DFT results

r²SCAN+rVV10 gives (2,4-dimethylpentadienyl)(ethylcyclopentadienyl)ruthenium adsorbed on Si(100)-(2×1) with H-Si-Si-H surface dimers (one H per dimer atom) (supercell area of 1.18 nm²) (remark: not checked against measurements; crowded by its periodic images) a molecular adsorption energy (negative if bound) of -0.63 eV.